r2SCAN+rVV10 run on FrTl₅Cl₆ (C2/m, no. 12) finished: average Bader volume per Fr atom = 42.3 Å3, average Bader volume per Tl atom = 32.7 Å3, average Bader volume per Cl atom = 33.2 Å3
r²SCAN run on Y₂In₃Sn₃ (Pmmm, no. 47) finished: average Bader volume per Y atom = 17.2 Å3, average Bader volume per In atom = 26.4 Å3, average Bader volume per Sn atom = 29.5 Å3
r²SCAN run on CaAg₂Zn (Pnma, no. 62) finished: average Bader volume per Ca atom = 14.6 Å3, average Bader volume per Ag atom = 25.0 Å3, average Bader volume per Zn atom = 17.3 Å3
r²SCAN run on TiV₂Mo (P4/mmm, no. 123) finished: average Bader volume per Ti atom = 12.5 Å3, average Bader volume per V atom = 14.1 Å3, average Bader volume per Mo atom = 19.0 Å3
r²SCAN run on YIrP (P6₃/mmc, no. 194) finished: average Bader volume per Y atom = 14.5 Å3, average Bader volume per Ir atom = 24.0 Å3, average Bader volume per P atom = 18.1 Å3
r²SCAN run on ScHf3Fe4 (R-3m) finished: average Bader volume per Sc atom = 10.0 Å3, average Bader volume per Hf atom = 13.7 Å3, average Bader volume per Fe atom = 17.4 Å3
r2SCAN+rVV10 run on Sb₄Se₃SI₄ (Pm, no. 6) finished: average Bader volume per Sb atom = 24.0 Å3, average Bader volume per Se atom = 29.3 Å3, average Bader volume per S atom = 26.8 Å3, average Bader volume per I atom = 41.9 Å3
r2SCAN+rVV10 run on Rb₃NiO₂ (P4₂/mnm, no. 136) finished: average Bader volume per Rb atom = 26.4 Å3, average Bader volume per Ni atom = 25.7 Å3, average Bader volume per O atom = 17.6 Å3
r2SCAN+rVV10 run on C₂₂H₁₆Cl₄CuS₁₈ (P1̄, no. 2) finished: average Bader volume per Cu atom = 13.1 Å3, average Bader volume per C atom = 10.4 Å3, average Bader volume per H atom = 5.7 Å3, average Bader volume per S atom = 24.0 Å3, average Bader volume per Cl atom = 30.4 Å3
r²SCAN run on MnNi₄ (I4/m, no. 87) finished: average Bader volume per Mn atom = 10.2 Å3, average Bader volume per Ni atom = 11.3 Å3
r²SCAN run on ScCuIn (P-62m) finished: average Bader volume per Sc atom = 12.0 Å3, average Bader volume per Cu atom = 19.7 Å3, average Bader volume per In atom = 23.5 Å3
r²SCAN run on Y₃ScAg₄ (P4/mmm, no. 123) finished: average Bader volume per Y atom = 17.1 Å3, average Bader volume per Sc atom = 12.5 Å3, average Bader volume per Ag atom = 29.7 Å3
r²SCAN run on Hf₆NbAl₅ (Cmmm, no. 65) finished: average Bader volume per Hf atom = 18.0 Å3, average Bader volume per Nb atom = 21.0 Å3, average Bader volume per Al atom = 19.5 Å3
r²SCAN run on VW₄Cr₅ (P4/mmm, no. 123) finished: average Bader volume per V atom = 11.2 Å3, average Bader volume per W atom = 16.7 Å3, average Bader volume per Cr atom = 11.3 Å3
r2SCAN+rVV10 run on TiH₂Se₂ (C2/m, no. 12) finished: average Bader volume per Ti atom = 9.5 Å3, average Bader volume per H atom = 10.2 Å3, average Bader volume per Se atom = 31.5 Å3
r2SCAN+U run on Li₂CeMoO₄ (I4̄m2, no. 119) finished: average Bader volume per Li atom = 3.6 Å3, average Bader volume per Ce atom = 17.0 Å3, average Bader volume per Mo atom = 13.1 Å3, average Bader volume per O atom = 15.5 Å3
r²SCAN run on Li2La2Si3 (Cmcm) finished: average Bader volume per Li atom = 3.6 Å3, average Bader volume per La atom = 23.9 Å3, average Bader volume per Si atom = 30.9 Å3
r²SCAN run on CaLaPd (P2₁/c, no. 14) finished: average Bader volume per Ca atom = 19.7 Å3, average Bader volume per La atom = 38.3 Å3, average Bader volume per Pd atom = 35.6 Å3
r²SCAN run on La₂MgSn (Fm3̄m, no. 225) finished: average Bader volume per La atom = 28.1 Å3, average Bader volume per Mg atom = 24.1 Å3, average Bader volume per Sn atom = 42.2 Å3
r2SCAN+rVV10 run on CsTeS₂ (P2/c, no. 13) finished: average Bader volume per Cs atom = 38.9 Å3, average Bader volume per Te atom = 32.6 Å3, average Bader volume per S atom = 35.6 Å3
r²SCAN run on Ca₂Al₃O₆F (P1̄, no. 2) finished: average Bader volume per Ca atom = 12.2 Å3, average Bader volume per Al atom = 3.5 Å3, average Bader volume per O atom = 16.9 Å3, average Bader volume per F atom = 13.8 Å3
r2SCAN+U run on Li₃MnV(PO₄)₂F₂ (P1̄, no. 2) finished: average Bader volume per Li atom = 3.0 Å3, average Bader volume per Mn atom = 9.5 Å3, average Bader volume per V atom = 8.1 Å3, average Bader volume per P atom = 2.8 Å3, average Bader volume per O atom = 15.3 Å3, average Bader volume per F atom = 12.9 Å3
r2SCAN+U run on TiV₂O₆ (C2/m, no. 12) finished: average Bader volume per Ti atom = 7.1 Å3, average Bader volume per V atom = 7.7 Å3, average Bader volume per O atom = 14.7 Å3
r²SCAN run on Cr₄RuPd (F4̄3m, no. 216) finished: average Bader volume per Cr atom = 10.2 Å3, average Bader volume per Ru atom = 16.9 Å3, average Bader volume per Pd atom = 16.1 Å3